Simulation summary

Ga4AlSb5 (space group R3m) was studied in r2SCAN with spin–orbit coupling (remark: The undoped crystal's own electrons and holes change the coefficient by 10 μV/K or more up to 10¹⁸ per cm³ at 600 K and up to 10¹⁹ at 900 K, and the second set's often at heavier doping and lower temperature too. Those values, of which some even have their sign reversed, hang on the gap, and on giving electrons and holes the same relaxation time. r2SCAN usually makes a gap too narrow. HSE06 gives these bands a gap of 0.76 eV), where its a-axis Seebeck coefficient αa (undoped, T = 300 K) equals -512 μV K⁻¹, its a-axis Seebeck coefficient αa (undoped, T = 600 K) equals -292 μV K⁻¹, its a-axis Seebeck coefficient αa (undoped, T = 900 K) equals -231 μV K⁻¹, its undoped thermopower at 300 K with ∇T along c equals -477 μV K⁻¹, its undoped thermopower at 600 K with ∇T along c equals -199 μV K⁻¹ and its undoped thermopower at 900 K with ∇T along c equals -158 μV K⁻¹.
Ag3VSe4 (space group P-43m) (at 300 K) was studied in r2SCAN+rVV10, where its frequency below which phonons contribute 50% of κL equals 17 cm^-1 and its frequency below which phonons contribute 90% of κL equals 45 cm^-1.